Calculated properties

| formula | symmetry | functional | bulk modulus [GPa] |
|---|---|---|---|
| SrYNi₂P₂ (strontium yttrium nickel phosphide) | P6₃/mmc | r2SCAN meta-GGA | 104 |